Computed values

Task: estimate the PBEsol on HSE06 geometries result for a C–Cu defect pair (C(O)–Cu(i)) in monoclinic HfO2 (charge 0, spin 1/2, on the O site with 4 Hf at a mean 2.20 Å, about C1 symmetry, nucleus: Hf with 6 O at 2.04 to 2.31 Å and 1 C at 2.21 Å, 2.21 Å from the atom with the most spin) (remark: hardly checked against measurements for such a metal; the isotropic part lacks core polarization).
Answer: ¹⁷⁷Hf Fermi contact hyperfine interaction -4.12 MHz and ¹⁷⁷Hf anisotropic hyperfine parameter b (A∥ = a + 2b) 1.27 MHz